Q: What does r²SCAN give for a vacancy of O next to interstitial H in ZrSiO4 (I41/amd) (charge +1, Cs symmetry, atom: the defect's H, with 1 Si and 1 Zr as neighbours) (remark: the H fills the vacancy)?
A: The Si–H–Zr bond angle is 160 °.